Simulation summary

bulk GaSb (F-43m) in which 3.12% of the gallium sites are occupied by magnesium (impurity density 5.5×10²⁰ cm⁻³), non-SOC calculation, ordered array of charge-neutral dopants, undoped r2SCAN+rVV10 cell parameters / TASK on r2SCAN geometries (remark: not checked against measurements) / Fermi level depth below the valence band maximum (undoped host, rigid-band approximation, same hole concentration) 0.272 eV / DOS at the Fermi level in the rigid-band approximation (undoped host, same hole density) 3.2e+21 per eV per cm³
AlP (F-43m) with Be on 1.56% of the Al sites (3.8×10²⁰ cm⁻³), periodic array of neutral dopants, at the undoped r2SCAN lattice, no spin-orbit coupling / LAK on r2SCAN geometries (remark: not checked against measurements) / hole Fermi energy measured down from the top of the valence band 0.079 eV / height of the conduction-band minimum (CBM) above the Fermi energy 2.451 eV
niobium-doped 2H-MoTe2 (P63/mmc) at a doping level of 5.4×10²⁰ atoms/cm³ (4.17% Mo-site substitution), bulk layered material, ordered neutral dopants, lattice constants fixed at pristine r2SCAN+rVV10 values, SOC neglected / r2SCAN on r2SCAN+rVV10 geometries (remark: not checked against measurements) / Fermi level depth below the valence band maximum (undoped host, rigid-band approximation, same hole concentration) 0.139 eV / DOS at the Fermi level in the rigid-band approximation (undoped host, same hole density) 8.1e+21 per eV per cm³
GaSb (space group F-43m) doped with Cd to 1.1×10²¹ cm⁻³ (6.25% substitution of Ga), non-SOC calculation, ordered array of charge-neutral dopants, undoped r2SCAN+rVV10 cell parameters / LAK on r2SCAN geometries (remark: not checked against measurements) / hole Fermi energy measured down from the top of the valence band 0.359 eV / height of the conduction-band minimum (CBM) above the Fermi energy 1.065 eV